Computed values

At the r²SCAN+rVV10//rev-vdW-DF2 level, atomic Cl adsorbed on Ni/Si-terminated NiSi(111) precovered with 1.9 (EtCp) per nm² (1.54 nm² cell) (remark: the same calculation in rev-vdW-DF2 missed its lab check on clean surfaces) shows a ΔE_ads (negative for stable adsorption) of -4.07 eV.

At the HSE06//r²SCAN+rVV10 level, the reaction 1/2 Cl2(g) → Cl(surface) on Ge(111), each top Ge atom capped by one Cl, after adsorption of 9.6 Cl nm⁻² (lateral cell area of 1.25 nm²) (remark: r2SCAN+rVV10 missed its lab check on metals; a rebuilt layer, which a real surface needn't reach) shows an integral reaction energy at this coverage, averaged from zero coverage of -1.03 eV and a ΔEr averaged over the coverage interval starting at 6.4 nm⁻² and ending at this coverage of -1.20 eV.

According to r²SCAN+rVV10//rev-vdW-DF2, the surface reaction HCOOH* → HCO* + OH* on Rh(111) precovered with 1.9 (Cp)/nm² (simulation cell of 1.57 nm² in the surface plane) (remark: not checked against measurements; an adsorbed state may be short-lived; the slab's lower magnetic state isn't used) has a reaction energy at infinite separation of the adsorbed species of -0.32 eV.

At the PBEsol on HSE06 geometries level, Au on Si's site next to In on Si's site in diamond cubic Si (Fd-3m) (charge +1, spin 1/2, about Cs symmetry, nucleus: Si with 4 Si at 2.35 to 2.36 Å, 3.76 Å from the atom with the most spin) shows a N↑ − N↓ in the atom's Voronoi cell of 0.019 electrons.

According to r²SCAN+rVV10//rev-vdW-DF2, CH on Si-terminated NiSi2(111) with 15.6 preadsorbed Si atoms per nm² (simulation cell of 1.15 nm² in the surface plane) (remark: the same calculation in rev-vdW-DF2 missed its lab check on clean surfaces; the surface itself rearranges; an adsorbed state may be short-lived) has a formation energy ΔEf with respect to gaseous CH4 and H2 of 2.18 eV and a change in adsorbate binding energy from the clean surface (positive = weakened, negative = strengthened) of 0.06 eV.

According to HISS, three-coordinated Si defect (2 × Si, 1 × O neighbors) near the interface of Si(001) with HfSiO4 (0.6 Å into the Si from interface 2, the lower (001) face of Si against HfSiO4, total charge 0, reaction: Si• + H2 → Si-H + H) (remark: one path at one site in one model; the same calculation in HSE06 missed its lab check) has a ΔE of reaction, isolated reactants to isolated products of 0.94 eV.

At the r²SCAN on HSE06 geometries level, N on O's site next to Ti on Hf's site in HfZrO4 (Pc) (polar orthorhombic phase, Hf and Zr in alternate (001) planes, charge 0, spin 1/2, on the O site with 2 Hf and 1 Zr at a mean 2.11 Å, about C1 symmetry, nucleus: Zr with 6 O at 2.02 to 2.27 Å and 1 N at 2.29 Å, 2.29 Å from the atom with the most spin) (remark: hardly checked against measurements for such a metal; this charge is never the stable one; the isotropic part is numerically unsure by about 3 MHz; the isotropic part lacks core polarization; in a test radical the isotropic part was over 25% off the all-electron value) shows a ⁹¹Zr Fermi contact term A_iso of 8.47 MHz.

According to HSE06 ΔSCF on r²SCAN+rVV10 geometries, a surface Hf atom (bonded to 6 O; 0.7 Å below the adsorbate-free surface's top heavy atom) beside intact adsorbed Mo(CO)6 on clean m-HfO2(001) (surface coverage 0.95 nm⁻²) (remark: its lab check passed, but had no case like this; the surface is metastable, as it has a lower form; a bond of the surface opens; less sure for a transition metal in a compound) has a binding energy offset of the hafnium 4f7/2 photoemission peak from the substrate's own peak of -0.46 eV.

At the rev-vdW-DF2 level, the dissociation of adsorbed ScCl3 into adsorbed ScCl2 and Cl on CH3-precovered Al/Sc-terminated Al3Sc(111) (8.6 CH3/nm²) (simulation cell of 1.16 nm² in the surface plane) (remark: this method missed its lab check on clean surfaces' barriers; any barrier to entering the layer is left out; only an estimate, as no saddle converged) shows an energy of the activated complex relative to the reactant in the gas phase of 0.21 eV.

According to HISS, C interstitial (C_i) near the interface, nitrided SiO2 on 4H-SiC polar faces (5.6 Å into the amorphous SiO2 from interface 1, the Si face, (0001), of 4H-SiC against nitrided SiO2, bonded to 1 O + 1 Si at charge +2, bonded to 1 O + 2 Si at charge -1) (remark: one site in one model; includes a wider rearrangement of the stack; the same calculation in HSE06 missed its lab check) has an ε(+1/0) − E_VBM, 4H-SiC of 0.03 eV and an ε(0/-1) − E_VBM, 4H-SiC of 3.44 eV.

According to transition-state theory on r²SCAN+rVV10, the reaction Si-O + HCl → Si-Cl + H-O of one molecule with one Si-O bond in compacted SiO2 glass (attack at the Si of one SiO4 unit, 1.63 Å bond taken as typical, leaving O shared by 2 Si with a bridging angle of 124°) (remark: not checked against measurements; the glass is a bond-switching model; may be several orders of magnitude too high; the attacked bond doesn't fully break; no tunnelling or back reaction) has a log10 of the rate constant in s⁻¹ from the pre-reaction complex at 25 °C of -2.6 and a log10 of the number of reactions per bond per second at 25 °C when equilibrated with the gas at 1 bar of -34.0.

At the r2SCAN level, tungsten replacing nickel at a Σ9 (221)/[1-10] symmetrical tilt grain boundary in NiAl with the CsCl structure (with 1.35 solute atoms per square nanometre) (remark: a lower structure may exist) shows a smallest distance between an tungsten atom and any nickel atom of 2.52 Å, a smallest distance between an tungsten atom and any aluminum atom of 2.58 Å, a Bader-analysis charge state of the tungsten solute (negative = electrons gained) of -2.55 e and a dilation normal to the GB plane relative to the clean GB of 0.07 Å.

According to binary-encounter-Bethe (BEB) theory on G0W0 levels//ωB97X-D3(BJ), gaseous BCl2(NEtMe) (name: dichloro(ethylmethylamino)borane) (remark: not checked against measurements) has a kiz (Maxwellian, Te = 2 eV) of 3.4e-16 m³/s, a kiz (Maxwellian, Te = 3 eV) of 3.2e-15 m³/s, a kiz (Maxwellian, Te = 5 eV) of 2.3e-14 m³/s and a kiz (Maxwellian, Te = 10 eV) of 1.3e-13 m³/s.

According to PBEsol ΔSCF on HSE06 geometries, an Al atom (bonded to 3 O at 1.72 to 1.97 Å and 1 Al at 2.57 Å; 2.6 Å from the defect's centre; 0.7 Å into the amorphous Al2O3 from the interface) at an O vacancy with added H (charge -1; 1.4 Å into the amorphous Al2O3 from the interface) in a stack of amorphous Al2O3 film on amorphous SiO2 (remark: atoms' shifts narrowly missed their lab check; one small model of the interface; includes a wider rearrangement of the stack; the frozen core made Al's shifts 12% off in test molecules) has a defect-induced shift in the Al 2p binding energy of the same atom of -1.21 eV, an Al 2p core-level shift in the initial-state approximation, with respect to the same atom in the absence of the defect of -0.70 eV and a final-state relaxation contribution to the Al 2p BE shift vs. the same atom with no defect of -0.51 eV.

At the r²SCAN on HSE06 geometries level, the Al–N complex (Al_Zr–N_O) in monoclinic ZrO2 (charge +3, spin 1/2, on the O site with 3 Zr at a mean 2.09 Å, about C1 symmetry, nucleus: Zr with 7 O at 2.03 to 2.40 Å, 3.38 Å from the atom with the most spin) (remark: the isotropic part is numerically unsure by about 3 MHz; the isotropic part lacks core polarization; in a test radical the isotropic part was over 25% off the all-electron value) shows a ⁹¹Zr Fermi contact term A_iso of -4.58 MHz.

At the r²SCAN+rVV10 level, BaZrO3 perovskite (1 W_Zr + 1 Ba vacancy per 8 f.u.) (most stable ordering identified (R3m), optimized at zero stress) (remark: not checked against measurements) shows a fraction of O character at the top of the valence band of 0.99, a W-projected weight of the conduction band edge of 0.58, a Zr-projected weight of the conduction band edge of 0.21 and an O-projected weight of the conduction band edge of 0.19.

According to rev-vdW-DF2, CH3CH2OH on MeCp-covered Ir(111) (MeCp coverage 1.9 nm⁻²) (simulation cell of 1.61 nm² in the surface plane) (remark: this method missed its lab check on clean surfaces; the clean surface's cell may differ in width; it binds differently on the clean surface) has a change in adsorbate binding energy from the clean surface (positive = weakened, negative = strengthened) of 0.16 eV.

At the PBEsol on r²SCAN geometries level, an B atom occupying an Zr site in amorphous Ru50Zr50 (mean of the per-site values) (remark: the same calculation in r2SCAN missed its lab check; a learned potential made the glass; some hops differ from the host atom's; only 1 site gave a value; sites were chosen for an easy hop of the host's atom) shows a Q − Q_self for the vacancy hop, with Zr as the self-diffusing atom (barrier difference less binding) of 0.51 eV.

At the rev-vdW-DF2 level, the reaction Si(CH3)2(OC(CF3)(CHC(CF3)(O)))* → hfac* + Si(CH3)2* on Cu(111) (hfac: hexafluoroacetylacetonate) (remark: this method missed its lab check; the top lies below the separated reactants or products) shows an ETS − EIS, with the adsorbed reactant as initial state of 0.54 eV.

At the r²SCAN ΔSCF on r²SCAN+rVV10 geometries level, a C atom (in C4H10O2Sb; bonded to 2 H, O and C; one of 2 alike) of the adsorbed product of the step O-H* + Sb(OEt)3 → O-Sb(OEt)2* + EtOH on hydroxylated α-Al2O3(0001) (15.3 bridging OH/nm²) (surface coverage 0.73 nm⁻²) (remark: its lab check passed, but had no case like this; the product may have lower forms; less sure, as electrons probably drifted into a level that the hole pulls down) shows a binding energy Eb of the carbon 1s level with respect to the vacuum level of the surface without adsorbates (calibrated to one measured line) of 290.42 eV.

According to rev-vdW-DF2, the Ru(10-11) slab with a single Cu-for-Ru substitution at 0.3 Å depth (remark: this method missed its lab check on pure metals) has a ΔE_sub (Cu from Cu(s), Ru to Ru(s)) of -0.02 eV and a segregation energy E_seg with respect to the same type of site at a depth of 4.4 Å (negative if this site is favoured) of -0.90 eV.

According to r²SCAN molecular dynamics, the recoil ejection of GaF from the surface of amorphous InGaZnO4 with 2 F substituted for each O at 0.9 per nm², from the bare surface (kick along the outward normal to the group GaF as a whole with ligands that it shared with its neighbours, which has 3 Ga-O, 1 Ga-F and 1 F-In bonds to the surface and whose Ga lies 1.48 Å below the highest atom, 1.16 nm² cell at 0 K, one trajectory after a recoil of 17.18 eV, the departing fragment being the kicked atoms with any ligands that hung on them, less any that have broken away) (remark: a learned potential made the glass) has a Δz of the departing fragment at 8.75 fs of 0.53 Å, a Δz of the departing fragment at 18.06 fs of 1.05 Å, a Δz of the departing fragment at 27.95 fs of 1.56 Å, a Δz of the departing fragment at 39.19 fs of 2.08 Å, a Δz of the departing fragment at 51 fs of 2.55 Å and a Δz of the departing fragment at 65.31 fs of 3.02 Å.

According to HSE06, a substitutional Mo impurity at the Si site in 4H-SiC (4H polytype, charge 0, spin 1, on the quasi-cubic site of Si, about C3v symmetry, nucleus: C with 4 Si at 1.88 to 1.89 Å, 4.35 Å from the atom with the most spin, mean of 6 alike) has a smallest-magnitude principal value of the ¹³C hyperfine tensor of 1.07 MHz, a ¹³C hyperfine tensor eigenvalue with the second-largest absolute value of 1.16 MHz, a principal ¹³C hyperfine coupling constant of largest magnitude of 2.05 MHz and a core-polarization contribution to the ¹³C isotropic hyperfine coupling constant of -0.10 MHz.

According to rev-vdW-DF2//r²SCAN+rVV10, the etch step *GaF + *NH + HF(g) + HF(g) → *GaF-F + *NH-H + HF(g) (HF splitting its H-F bond over GaF and NH, with a second HF as the proton's relay) on F/H-terminated GaN(10-10) (one F per surface Ga, one H per surface N) (periodic slab with a lateral area of 0.99 nm²) (remark: not checked against measurements; a higher saddle may lie on the way; a lower path may exist; the saddle covers only a later part of the step; the saddle covers only part of the step) has a reverse activation barrier with respect to the adsorbed final state of 0.26 eV.